HfNbS$_{4}$, isolated sheet, isotropic in-plane strain of -1%
functional: LDA
density of states within about 0.2 eV of the Fermi energy: 0.375 states/eV per atom

EuTe (space group No. 225), +1% [111] uniaxial strain
functional: PBE
remark: doubtful
density of states within about 0.2 eV of the Fermi energy: 0.590 states/eV per atom
DOS spin polarization near E$_{F}$: 83.73 %

HfV$_{3}$N$_{4}$ (space group No. 166)
functional: PBEsol
density of states within about 0.2 eV of the Fermi energy: 0.701 states/eV per atom

rhombohedral LiNiO$_{2}$, ε$_{biax}$ = +1.2% in the (0001) plane
functional: PBE
density of states within about 0.2 eV of the Fermi energy: 0.587 states/eV per atom
average v$_{F}$: 1.595 10⁵ m/s
DOS spin polarization near E$_{F}$: 100 %
largest on-site spin moment: 0.789 μB
elastic strain energy: 2.453 meV atom⁻¹
average of the two in-plane principal stresses (tension taken as positive): 3.801 GPa